{"compound": "TaTi2O6", "space_group": "P4_2/mnm", "method": "PBEsol+DMFT", "largest lasting moment of a d shell in the paramagnet [μB]": 0.333, "largest instantaneous moment of a d shell [μB]": 1.234}
{"compound": "W4Mo3C7", "space_group": "P-6m2", "system": "Hf substituting for W (site 2 of 2), 25% Hf", "method": "PBEsol+DMFT", "largest lasting moment of a d shell in the paramagnet [μB]": 0.000, "largest instantaneous moment of a d shell [μB]": 1.706}
{"compound": "Fe2Co3PtNi2", "space_group": "Cmmm", "method": "PBEsol+DMFT", "largest lasting moment of a d shell in the paramagnet [μB]": 2.469, "largest instantaneous moment of a d shell [μB]": 2.731}
{"compound": "Sc3Zr3MnAs2", "space_group": "P31m", "method": "PBEsol+DMFT", "largest lasting moment of a d shell in the paramagnet [μB]": 0.514, "largest instantaneous moment of a d shell [μB]": 2.024}
{"compound": "LaScPd2Ga2", "system": "thin (10-10)-oriented layer, ≈12-Å-thick layer", "method": "PBEsol+DMFT", "largest lasting moment of a d shell in the paramagnet [μB]": 0.012, "largest instantaneous moment of a d shell [μB]": 0.775, "mass enhancement of the quasiparticles": 1.005}
{"compound": "(100)-oriented PdCo2Ge2 surface", "space_group": "P4/mbm", "system": "10.2 Å slab", "method": "PBEsol+DMFT", "largest lasting moment of a d shell in the paramagnet [μB]": 1.009, "largest instantaneous moment of a d shell [μB]": 1.639, "mass enhancement of the quasiparticles": 2.269}
{"compound": "Ni5GeS2", "space_group": "I4/mmm", "system": "Br_S, substitution level 1/8", "method": "PBEsol+DMFT", "largest lasting moment of a d shell in the paramagnet [μB]": 0.127, "largest instantaneous moment of a d shell [μB]": 1.037}
{"compound": "CoPt2Al", "space_group": "I4/mmm", "system": "Sn_Al, substitution level 1/8", "method": "PBEsol+DMFT", "largest lasting moment of a d shell in the paramagnet [μB]": 1.566, "largest instantaneous moment of a d shell [μB]": 1.845}